DFT results

We ran DFT-PBEsol on Ir2InPb [P4/mmm] and found that its D(E) averaged from about 0.2 eV below to about 0.2 eV above EF is 0.369 states/eV per atom, its Fermi-surface average of vF is 7.014 10⁵ m/s, its Voigt–Reuss–Hill shear modulus is 41.19 GPa, its Hill-averaged Young's modulus is 114.3 GPa, its stiffness matrix element C11 is 256.4 GPa and its stiffness matrix element C12 is 99.31 GPa.

We ran DFT-HSE06 on Y3Sc3AuSi2 [P-62m] and found that its D(E) averaged from about 0.2 eV below to about 0.2 eV above EF is 1.104 states/eV per atom.